SiF4 (space group I-43m) by HSE06+D3 → density 2.164 g/cm³, mean distance to the nearest neighbour 1.564 Å, mean distance from the F site to its first shell of neighbours 1.564 Å; vs observed: density = 2.18 g/cm³
CsMgAgSe2 (space group Cmme) by HSE → density 4.492 g/cm³, mean distance to the nearest neighbour 2.757 Å, lattice constant a 6.479 Å, lattice constant b 14.85 Å, lattice constant c 6.501 Å, mean distance from Ag to its 2 nearest neighbours 2.487 Å
YTeBr (space group P4/nmm) by r²SCAN → density 5.894 g/cm³, mean distance to the nearest neighbour 3.071 Å, lattice constant a 4.529 Å, lattice constant c 8.143 Å, mean distance from the Br site to its 8 nearest neighbours 3.123 Å
HfTiAl6 (space group P4/mmm) by r²SCAN → density 5.002 g/cm³, mean distance to the nearest neighbour 2.807 Å, lattice constant a 4.008 Å, lattice constant c 8.024 Å, mean distance from the Hf site to its 12 nearest neighbours 2.860 Å
AgCu (space group R-3m) by r²SCAN → density 9.791 g/cm³, mean distance to the nearest neighbour 2.712 Å, lattice constant a 2.768 Å, lattice constant c 13.15 Å, mean distance from the Ag site to its 12 nearest neighbours 2.740 Å; vs observed: AgCu (amorphous): density = 9.75 g/cm³ (metallic glass)
ordered GeS1.5Se0.5 (space group Pm) by r²SCAN+rVV10 → density 4.295 g/cm³, mean distance to the nearest neighbour 2.426 Å, lattice constant a 5.982 Å, lattice constant b 3.461 Å, lattice constant c 5.984 Å, β of the conventional cell 90.01 °
TaW3CN3 (space group Pmm2) by r²SCAN → density 15.74 g/cm³, mean distance to the nearest neighbour 2.192 Å, lattice constant a 2.852 Å, lattice constant b 2.900 Å, lattice constant c 10.03 Å, mean distance from the Ta site to its 6 nearest neighbours 2.204 Å
KAgO2 (space group C2/m) by HSE → density 4.448 g/cm³, mean distance to the nearest neighbour 2.180 Å, lattice constant a 7.512 Å, lattice constant b 3.016 Å, lattice constant c 6.886 Å, β of the conventional cell 121.1 °
Pb2SiO4 (space group I4/mmm) by r²SCAN → density 9.218 g/cm³, mean distance to the nearest neighbour 2.025 Å, lattice constant a 3.693 Å, lattice constant c 13.38 Å, mean distance from the Pb site to its 9 nearest neighbours 2.675 Å; vs observed: Pb2SiO4 (P2/m): density = 7600 kg/m³
Au4Ag2ZnCd (space group I4/mmm), +3% uniaxial deformation along [110] by r²SCAN → density 14.13 g/cm³, mean distance to the nearest neighbour 2.844 Å, shortest distance from Zn to its first shell of neighbours 2.824 Å, longest distance from Zn to its first shell of neighbours 3.058 Å, mean transverse strain -1.319 %
InAlO3 (space group R32) by r²SCAN → density 5.980 g/cm³, mean distance to the nearest neighbour 1.970 Å, lattice constant a 5.181 Å, lattice constant c 13.61 Å, mean distance from the Al site to its 6 nearest neighbours 1.952 Å
In3Ga3AlAs7 (space group R3m) by r²SCAN → density 5.205 g/cm³, mean distance to the nearest neighbour 2.491 Å, lattice constant a 4.141 Å, lattice constant c 71.23 Å, mean distance from the As site to its 4 nearest neighbours 2.540 Å
Ga4Se3Te3 (space group Cm) by HSE06+D3 → density 5.335 g/cm³, mean distance to the nearest neighbour 2.512 Å, lattice constant a 21.35 Å, lattice constant b 3.888 Å, lattice constant c 6.747 Å, β of the conventional cell 93.10 °
ZnGeP2 (space group Pna21) by r²SCAN → density 4.169 g/cm³, mean distance to the nearest neighbour 2.330 Å, lattice constant a 6.588 Å, lattice constant b 7.670 Å, lattice constant c 6.305 Å, mean distance from the P site to its 4 nearest neighbours 2.348 Å; vs observed: ZnGeP2 (chalcopyrite, I-42d): density = 4.17 g/cm³
Ca2AuAs (space group Fm-3m) by HSE → density 6.113 g/cm³, mean distance to the nearest neighbour 3.143 Å, lattice constant a 7.259 Å, mean distance from the Ca site to its 8 nearest neighbours 3.143 Å
H2As2ZrO6 (space group P-3m1) by HSE06+D3 → density 3.668 g/cm³, mean distance to the nearest neighbour 1.643 Å, lattice constant a 5.672 Å, lattice constant c 5.510 Å, mean distance from As to its 4 nearest neighbours 1.628 Å
Ca2Ag8ZnHg (space group P-6m2) by GGA-PBEsol → density 8.287 g/cm³, mean distance to the nearest neighbour 2.817 Å, lattice constant a 5.569 Å, lattice constant c 9.019 Å, mean distance from the Ca site to its 18 nearest neighbours 3.461 Å
rock salt GaP by r²SCAN → density 4.987 g/cm³, mean distance to the nearest neighbour 2.559 Å, lattice constant a 5.119 Å, mean distance from the P site to its 6 nearest neighbours 2.559 Å; vs observed: GaP (cubic -43m, F-43m): density = 4130 kg/m³
NaAg3HfSe4 (space group P-43m) by r²SCAN → density 5.555 g/cm³, mean distance to the nearest neighbour 2.627 Å, lattice constant a 6.311 Å, mean distance from the Hf site to its 4 nearest neighbours 2.539 Å
CrFe5Ir2N2 (space group I4/mmm) by r²SCAN (remark: doubtful: two programs disagree under PBEsol) → density 10.87 g/cm³
Ca3In3S3ICl2 (space group Cm) by r²SCAN+rVV10 → density 3.584 g/cm³, mean distance to the nearest neighbour 2.822 Å, lattice constant a 6.967 Å, lattice constant b 12.06 Å, lattice constant c 8.692 Å, β of the conventional cell 105.7 °
ordered ZnS0.5Te0.5 (space group I-42d) by r²SCAN → density 5.088 g/cm³, mean distance to the nearest neighbour 2.428 Å, lattice constant a 5.750 Å, lattice constant c 11.47 Å, mean distance from the Zn site to its 4 nearest neighbours 2.495 Å
Cu3AuSn4Sb4 (space group P-43m) by r²SCAN → density 7.829 g/cm³, mean distance to the nearest neighbour 2.838 Å, lattice constant a 6.590 Å, mean distance from Au to its 8 nearest neighbours 2.918 Å, mean distance from Cu to its 8 nearest neighbours 2.833 Å
BaAg2SiSe3S (space group Cm) by HSE → density 5.248 g/cm³, mean distance to the nearest neighbour 2.457 Å, lattice constant a 8.373 Å, lattice constant b 9.963 Å, lattice constant c 6.424 Å, β of the conventional cell 129.9 °
MoCuNi2 (space group I4/mmm) by r²SCAN → density 9.671 g/cm³, mean distance to the nearest neighbour 2.542 Å, lattice constant a 3.684 Å, lattice constant c 7.008 Å, mean distance from the Cu site to its 12 nearest neighbours 2.563 Å
MoPd3 (space group P63/mmc) by r²SCAN → density 11.60 g/cm³, mean distance to the nearest neighbour 2.696 Å, lattice constant a 5.474 Å, lattice constant c 4.582 Å, mean distance from Pd to its 12 nearest neighbours 2.763 Å
Al6MoWCo4 (space group I4/mmm) by r²SCAN → density 7.423 g/cm³, mean distance to the nearest neighbour 2.486 Å, lattice constant a 3.980 Å, lattice constant c 19.13 Å, mean distance from the Al site to its first shell of neighbours 2.705 Å
Pb2CdO2I2 (space group C2/m) by r²SCAN+rVV10 → density 7.589 g/cm³, mean distance to the nearest neighbour 2.462 Å, lattice constant a 12.54 Å, lattice constant b 4.020 Å, lattice constant c 8.350 Å, β of the conventional cell 122.3 °
PdSnSeS2 (space group C2/m) by r²SCAN+rVV10 → density 5.013 g/cm³, mean distance to the nearest neighbour 2.397 Å, lattice constant a 14.87 Å, lattice constant b 3.644 Å, lattice constant c 9.530 Å, β of the conventional cell 109.1 °
Sr4TiSnO8 (space group C2/m) by r²SCAN → density 5.390 g/cm³, mean distance to the nearest neighbour 2.114 Å, lattice constant a 12.61 Å, lattice constant b 5.612 Å, lattice constant c 5.617 Å, β of the conventional cell 90.00 °
ordered HfSe0.75S1.25 (space group P3m1) by r²SCAN+D3(BJ) → density 6.553 g/cm³, mean distance to the nearest neighbour 2.570 Å, lattice constant a 7.348 Å, lattice constant c 6.023 Å, mean distance from the Hf site to its 6 nearest neighbours 2.588 Å
Gd2Cu2GeSn (space group P-6m2) by GGA-PBEsol → density 8.639 g/cm³, mean distance to the nearest neighbour 2.694 Å, lattice constant a 4.333 Å, lattice constant c 7.481 Å, mean distance from the Gd site to its 12 nearest neighbours 3.124 Å